First-principles data

Formula, Symmetry, Case, Method, Remark, Result, experiment
MgO3Ti, -, "N(O) in a sheet, site fraction 1/18", PBEsol, doubtful, VBM depth below vacuum 4.50 eV, -
GeHfO8SiZr, I-4m2, -, SevenNet-l3i5+D3(BJ) (machine-learned potential), -, incompressibility 212 GPa, -
WMoS2Se2, P3m1, "P substituting for S (site 1 of 4), 1 in 12", PBE+D3(BJ), -, length of lattice vector a 3.219 Å; unit-cell parameter c 24.67 Å; mean dopant–neighbour distance over the 3 closest atoms 2.403 Å; ΔV_atom/V_atom -0.456 %, -
O3-type NaCrS2, R-3m, "(11-20) surface, 3.5 Å film", r²SCAN, -, γ_surf 0.68 J m⁻², -
C, R-3m, -, rev-vdW-DF2, -, length of lattice vector a 2.465 Å; unit-cell parameter c 20.38 Å; density 2.232 g/cm^3; mean NN distance 1.423 Å; avg. interlayer spacing 3.396 Å, "C (lonsdaleite (hexagonal diamond), P63/mmc): density 3.51 g/cm³ (calculated density)"
GeHfN8Si4, I-4, -, LDA, doubtful: it includes the strain energy of another functional's geometry, energy relative to the composition-weighted average of GeSi2N4 and HfSi2N4 in their I-42d forms 73.00 meV atom⁻¹, -
In2GaAl3Sb6, C2, -, r²SCAN, doubtful: it includes the strain energy of another functional's geometry, energy relative to the composition-weighted average of GaAlSb2 and InAlSb2 in their P-4m2 forms 1.477 meV atom⁻¹, -
Ca3MnO4, C2/m, "(010) surface, 8.3 Å film", PBE+U, doubtful: it includes the strain energy of another functional's geometry, γ_surf 1.64 J m⁻², -
HfSSe, -, freestanding sheet, PBEsol, -, conduction band minimum below the vacuum level 5.10 eV, -
C3GeSi3Sn (11-20), P3m1, 5.1 Å thick film, PBEsol+D3, doubtful: it includes the strain energy of another functional's geometry, γ_surf 1.45 J m⁻², -
Ge (111), -, "9.8 Å slab, dangling bonds saturated with H", PBE+D3, -, conduction band minimum below the vacuum level 4.10 eV, -
AlGa2InP4 (010), Cm, 9.9 Å thick film, PBE0@PBE, -, calculated minimum direct band gap 2.768 eV, -
ordered InAs0.5P0.5, P-4m2, -, PBE+D3(BJ), -, maximum phonon frequency at Γ (simulation cell) 308.5 1/cm; energy relative to the composition-weighted average of InAs and InP in their F-43m forms 6.529 meV atom⁻¹, -
CdGa2PdSr, Cmme, "Mg(Cd), site fraction 1/6", PET-OMAD-S (machine-learned potential), -, substitution energy E_sub 0.01 eV, -
AlGa2Sb3 (100), I-4m2, 6.6 Å thick film, PBE+D4, -, conduction band minimum below the vacuum level 4.64 eV, -
ClOPSb2 (100), P4/nmm, 7.8 Å thick film, PBEsol, -, conduction band minimum below the vacuum level 4.26 eV, -
C5GePb2Si4, Cm, -, RPBE, doubtful: it includes the strain energy of another functional's geometry, formation energy per atom 0.50 eV atom⁻¹, -
InTe (010), C2/m, 8.9 Å thick film, PBEsol, -, conduction band minimum below the vacuum level 4.47 eV, -
Ni4Pd, C2/m, -, LDA, -, electronic DOS in a window of about ±0.2 eV centered on the Fermi energy 1.747 states/eV per atom; spin polarization near EF -80.49 %; maximum local spin moment 0.666 μB, -
LiSbZn, Pmmn, with +0.5% equibiaxial strain applied parallel to (100), PBE, -, length of lattice vector a 4.314 Å; lattice parameter b 4.329 Å; unit-cell parameter c 6.815 Å, -
CeLaSb2Te2, P4mm, "Vac(Te)[0] (next to 4 Ce and 1 La), 24-atom supercell, referenced to the pure elements", MACE-MPA-0 (machine-learned potential), -, energy of formation 2.84 eV, -
AsB2Sb (11-20), R3m, 7.1 Å thick film, PBEsol, -, γ_surf 1.36 J m⁻², -
VNbC2, P-6, -, PBEsol, -, formation energy per atom 0.01 eV atom⁻¹, -
AgBi2S3Br, P21/m, "(010) surface, 8.0 Å film", PBEsol, -, mean NN distance 2.555 Å; slab thickness d between the centres of the outermost atoms 6.795 Å; minimum atomic pair distance r_min 2.377 Å, -